At the GAM level, TiGe3 (space group Cmcm) shows a cell volume per atom of 16.6 Å³ per atom.

At the HSE06 level, Ta2Sn3S6Se4 (space group P3m1) (under 1 GPa) shows an average DOS within approximately ±0.4 eV of the Fermi level of 0.207 states/eV per atom.